BaNiZnAs2 in I-4m2 by r2SCAN meta-GGA -> ρ0λ along c 26.40 10⁻¹⁶ Ω m²
Au5In in P4/mmm by r2SCAN meta-GGA -> ρ0λ along c 10.84 10⁻¹⁶ Ω m²
RuPd2NiGe2 in P-4m2 by r2SCAN meta-GGA -> ρ0λ along c 16.21 10⁻¹⁶ Ω m²
RuNiCu4 in P4/mmm by r2SCAN meta-GGA -> ρ0λ along c 15.73 10⁻¹⁶ Ω m²